When Im-3m Nb(110) on F-43m ZnTe(110) is calculated with r²SCAN+rVV10, the minimum distance across the interface d_min is 2.63 Å and the dipole-induced potential shift at the interface is 0.567 eV.

We ran r²SCAN+rVV10 on antiperovskite Ti3InN(110) grown on rhombohedral KLuS2(10-14) and found that its minimum distance across the interface d_min is 2.33 Å and its dipole-induced potential shift at the interface is 1.07 eV.

When hexagonal Zr(0001) grown on orthorhombic LaCrO3(110) is calculated with r²SCAN+rVV10, the minimum distance across the interface d_min is 2.08 Å and the dipole-induced potential shift at the interface is 1.42 eV.

We ran r²SCAN+rVV10 on cubic ScAl3(111) grown on trigonal HfSe2(0001) and found that its minimum distance across the interface d_min is 2.79 Å and its dipole-induced potential shift at the interface is -0.658 eV.

When tetragonal MnAl(201) grown on α-Li3N(10-10) is calculated with r²SCAN+rVV10, the minimum distance across the interface d_min is 1.91 Å and the dipole-induced potential shift at the interface is 2.65 eV.

We ran r²SCAN+rVV10 on hexagonal NdGa2(0001) grown on hexagonal CdSe(0001)B, fit 3 and found that its minimum distance across the interface d_min is 3.04 Å and its dipole-induced potential shift at the interface is -1.73 eV.

We ran r²SCAN+rVV10 on P-6m2 TaN(10-10) on Amm2 BaTiO3(100) and found that its minimum distance across the interface d_min is 2.01 Å and its dipole-induced potential shift at the interface is 0.793 eV.

We ran r²SCAN+rVV10 on cubic LaRh2(100) grown on kesterite Cu2ZnSnS4(100) and found that its minimum distance across the interface d_min is 2.33 Å and its dipole-induced potential shift at the interface is -2.19 eV.